At the HSE06 hybrid DFT level, the neutral tellurium vacancy (V_Te) (site 4 of 4) in NbWTe₄ (P3̄m1) (48-atom simulation cell) (remark: doubtful: the cells may differ in a second way, such as a distortion that only some of them made, so their differences needn't come from the stated change) shows a density of states within about 0.4 eV of the Fermi level of 0.237 states/eV per atom.
According to BEEF-vdW, a neutral Ga interstitial in In4Ga2N5As (P1) (24-atom cell) (remark: doubtful: a label or description may not fit the structure that was computed) has a density of states within about 0.4 eV of the Fermi level of 0.159 states/eV per atom.
At the r2SCAN meta-GGA level, the neutral selenium vacancy (V_Se) (site 2 of 2) in Y₆SiAs₂Se₃ (C2/m) (36-atom simulation cell) shows a density of states within about 0.4 eV of the Fermi level of 0.297 states/eV per atom.
At the r2SCAN meta-GGA level, neutral hydrogen in an interstitial position (Hᵢ) in WTi₂C₂Si (P3m1) (48-atom simulation cell) shows a density of states within about 0.4 eV of the Fermi level of 0.369 states/eV per atom.